DFT results

We ran G₀W₀@r2SCAN, with spin-orbit coupling where it matters, averaged at 300 K, over all directions on TmAgSe$_2$ [Pnma] (start: r²SCAN, carriers: holes) (remark: without spin-orbit coupling) and found that its mean hole mass by G0W0 is 0.72 mₑ. When MgBe2Te3 [Cmc21] (start: r²SCAN, carriers: holes) is calculated with G₀W₀@r2SCAN, with spin-orbit coupling where it matters, averaged at 300 K, over all directions, the mean hole mass by G0W0 is 0.60 mₑ.